1. diamond cubic Si (Fd-3m), S on Si's site, charge +1, spin 1/2, about C3v symmetry, nucleus: Si with 4 Si at 2.35 to 2.37 Å, 3.76 Å from the atom with the most spin, mean of 6 alike: DD-PBE0 on HSE06 geometries net unpaired spin inside the atomic Voronoi polyhedron 0.009 electrons
2. beta-silicon nitride (P63/m, #176), silicon-site carbon paired with nitrogen-site oxygen (C_Si–O_N), charge -2, spin 1/2, on the N site with 3 Si at a mean 1.74 Å, about C1 symmetry, nucleus: Si with 4 N at 1.72 to 1.77 Å, 3.04 Å from the atom with the most spin: DD-PBE0 on HSE06 geometries net unpaired spin inside the atomic Voronoi polyhedron 0.023 electrons
3. 4H-silicon carbide, silicon-site nickel (Ni_Si), 4H polytype, charge +1, spin 1/2, on the hexagonal site of Si, about Cs symmetry, nucleus: C with 3 Si at 1.89 to 1.91 Å and 1 Ni at 1.92 Å, 1.92 Å from the atom with the most spin, mean of 2 alike: r2SCAN on HSE06 geometries net unpaired spin inside the atomic Voronoi polyhedron 0.040 electrons
4. rutile tin dioxide, tin-site iron (Fe_Sn), charge +1, spin 3/2, about D2h symmetry, nucleus: Fe with 6 O at 1.90 to 1.93 Å, part of the defect and with the most spin: r2SCAN on HSE06 geometries (remark: the ground state is unsure) net unpaired spin inside the atomic Voronoi polyhedron 2.719 electrons